First-principles data

Within vdW-DF2, Na2MnI6 (space group Fm-3m) is found to have a net magnetic moment μ of 0.35 μB per atom. Within DFT-r2SCAN, Ba4Au2O (space group P21/m) is found to have a theoretical electronic band gap of 0.00 eV. SrLaRu2Pb2 (space group P4mm) was studied in DFT-PBEsol, where its K0 equals 57 GPa. Within revTPSS, Cs5AuO2Te (space group P4/mmm) (+0.75% uniaxial strain parallel to [001]) is found to have a lowest photon energy hν with α ≥ 10 μm⁻¹ of 2.801 eV, a reflectivity at 589 nm of 13.76 %, a 589 nm refractive index of 2.178, a k (589 nm) of 0.053, a 193 nm refractive index of 1.445 and a k (193 nm) of 0.967.